{"formula": "monoclinic In₃AsS₃", "sg": "Cm, No. 8", "case": "(010)-oriented surface, 8.1 Å film", "xc": "hybrid DFT (HSE06)", "surface energy per unit area [J/m^2]": 0.4}
{"formula": "tetragonal Nb₅CrMn₄ intermetallic", "sg": "P4/mmm, No. 123", "case": "(101)-oriented surface, 11.9 Å film", "xc": "r2SCAN+rVV10", "surface energy per unit area [J/m^2]": 2.7}
{"formula": "tetragonal AgZnTe₂ (silver zinc telluride)", "sg": "I4̄2d, No. 122", "case": "(110)-oriented surface, 8.8 Å film", "xc": "vdW-DF2", "remark": "doubtful: it includes the strain energy of another functional's geometry", "surface energy per unit area [J/m^2]": 0.3}
{"formula": "monoclinic K₂OsBr₆ (potassium osmium bromide)", "sg": "C2/m, No. 12", "case": "(001)-oriented surface, 17.8 Å film", "xc": "DFT-PBEsol", "surface energy per unit area [J/m^2]": 0.1}
{"formula": "hexagonal IrZnGa intermetallic", "sg": "P6̄2m, No. 189", "case": "(101̄0)-oriented surface, 20.5 Å film", "xc": "DFT-PBEsol", "surface energy per unit area [J/m^2]": 1.6}
{"formula": "ZrAuCu", "sg": "P-6m2", "case": "(11-20) surface, 6.7 Å film", "xc": "r2SCAN+SOC", "remark": "doubtful: it includes the strain energy of another functional's geometry", "surface energy per unit area [J/m^2]": 2.0}
{"formula": "rhombohedral Pd₃Sn₄ intermetallic", "sg": "R3̄m, No. 166", "case": "(101̄1)-oriented surface, 3.7 Å film", "xc": "DFT-PBEsol", "surface energy per unit area [J/m^2]": 0.8}
{"formula": "tetragonal TiNi₂Si₂ (titanium nickel silicide)", "sg": "P4/nmm, No. 129", "case": "(100)-oriented surface, 3.6 Å film", "xc": "MACE-MPA-0 (machine-learned potential)", "surface energy per unit area [J/m^2]": 1.8}